Calculated properties

Q: What does PBEsol ΔSCF on HSE06 geometries give for an N atom (bonded to 1 Al at 1.86 Å and 3 Ga at 1.92 to 1.96 Å; 1.1 Å into the GaN from the interface at the N face (000-1) of GaN) in a stack of Al2SiO5 on GaN(0001) (remark: atoms' shifts narrowly missed their lab check; one small model of the interface)?
A: The N 1s binding energy shift relative to the average inside the GaN layer is -0.21 eV, the initial-state ΔBE(N 1s) vs. mean line in the GaN interior is -0.53 eV and the core-hole screening contribution to the N 1s shift with respect to the average line in the interior of the GaN is 0.32 eV.

Task: estimate the ωB97M-V//ωB97X-D3(BJ) result for gaseous RhH2F⁺ (quartet, rearranged, cation of: fluorodihydridorhodium) (remark: a ground state's spin is unsure).
Answer: electronic energy difference E(doublet) − E(quartet) 0.08 eV

Task: estimate the r²SCAN-D4/SMD//B3LYP-D4 with no outer waters result for the aqueous conversion of [Zr(C2F3O2)(OH)3(H2O)2] (distorted octahedral, singlet, ligand bound by 1 carboxyl O) to [Zr(C2F3O2)(OH)3(H2O)3] (pentagonal bipyramidal, singlet, ligand bound by 1 carboxyl O) (balanced by liquid water; ligand, in any protonation state: trifluoroacetate) (remark: not checked against measurements).
Answer: standard Gibbs energy difference (products − reactants) at 25 °C 35.9 kJ/mol

Q: What does binary-encounter-Bethe (BEB) theory on Hartree-Fock orbitals with an ωB97M-V threshold give for gaseous Mo(acac) (name: (acetylacetonato)molybdenum) (remark: not checked against measurements; Hartree-Fock's electronic state may differ from DFT's; a ground state's spin is unsure)?
A: The k_ion (Maxwellian electrons, kBT = 2 eV) is 2.2e-15 m³/s, the k_ion (Maxwellian electrons, kBT = 3 eV) is 9e-15 m³/s, the k_ion (Maxwellian electrons, kBT = 5 eV) is 3.6e-14 m³/s and the k_ion (Maxwellian electrons, kBT = 10 eV) is 1.5e-13 m³/s.

Q: What does r²SCAN on HSE06 geometries give for Cu on Ti's site in anatase TiO2 (I41/amd) (charge 0, spin 3/2, about C2v symmetry, nucleus: Ti with 6 O at 1.88 to 1.98 Å, 3.75 Å from the atom with the most spin, mean of 2 alike) (remark: a lower, rearranged state exists)?
A: The atomic spin population (Voronoi partitioning) is 0.018 electrons.

Task: estimate the HSE06 on r²SCAN+rVV10 geometries result for Sc-doped wurtzite GaN with Sc on 8.33% of cation sites ((0001) film, -3% biaxial strain, one Ga44Sc4N48 SQS, lowest-barrier unconstrained switching path found, 48 f.u.).
Answer: calculated energy gap (at the transition state) 3.44 eV

Task: estimate the r²SCAN+SOC + Boltzmann transport with a constant mean free path result for RbTe2O6 (Fd-3m) (r2SCAN structure) (remark: not checked against measurements; its Fermi surface is small, so slight doping could change this greatly).
Answer: transverse orbital magnetoresistance Δρ/ρ at Bλ = 100 T nm (averaged over three axes) 8.3 %, transverse orbital magnetoresistance Δρ/ρ at Bλ = 1000 T nm (averaged over three axes) 290 %, orbital Δρ∥/ρ0 averaged over three axes at Bℓ = 100 T·nm 1.0 % and orbital Δρ∥/ρ0 averaged over three axes at Bℓ = 1000 T·nm 11 %

Q: What does DFT-r2SCAN give for SnO2 (P42/mnm) heavily doped with Bi to 1.1×10²¹ cm⁻³ (4.17% substitution of Sn) (neutral dopants in a periodic supercell, undoped r2SCAN lattice parameters, without SOC) (remark: not checked against measurements; its carriers are neither clearly free nor bound; the conduction band edge is ill-defined)?
A: The shift ΔE of the lowest CBM-derived majority-spin level upon doping is -0.813 eV, the spectral weight of the lowest majority-spin level of the split conduction band minimum is 57 %, the dopant-induced energy shift of the second-lowest level arising from conduction-band-edge splitting in the majority-spin channel is 0.772 eV and the spectral weight of the second-lowest level into which the conduction band edge splits (majority spin) is 42 %.

Task: estimate the PBEsol on r²SCAN geometries result for an Ru atom occupying an Ti site in amorphous TiB2 (sample mean, one value per site) (remark: not checked against measurements; a learned potential made the glass).
Answer: site-substitution energy against elemental bulk Ru and Ti 1.18 eV

Task: estimate the DFT (LDA) result for Yb-doped polar orthorhombic HfO2 (Pca2₁) with Yb on 6.25% of cation sites and charge-compensating vacancies on 1.56% of O sites (fully relaxed, single Hf30Yb2O63 SQS).
Answer: mean static relative permittivity at constant strain 21.0, clamped static relative permittivity along a (long axis) 18.7, ε22^S (static) 22.7 and εc at fixed strain (static, polar axis) 21.4

Task: estimate the r²SCAN+rVV10 result for the AbA–BcB–CaC–BcB stacking configuration of 4-layer MoSe2 (sites labeled bottom to top, uppercase for anions and lowercase for cations) (remark: not checked against measurements).
Answer: energy of the valence band top at the Gamma point measured from the vacuum level above -5.224 eV, VBM weight on layer 1 from the bottom 5 %, VBM weight on layer 2 from the bottom 34 %, VBM weight on layer 3 from the bottom 48 %, VBM weight on layer 4 from the bottom 12 % and vacuum-aligned CBM at fractional position 0.56 along Γ→K (top-side vacuum reference) -4.098 eV

Q: What does DFT-r2SCAN give for a chlorine interstitial in NiAl (Pm-3m, #221) (ground-state configuration, Cl adjacent to 2 Ni and 2 Al)?
A: The net Bader charge of chlorine is -1.12 e and the volume of the Cl atom's Bader basin is 15.2 Å^3.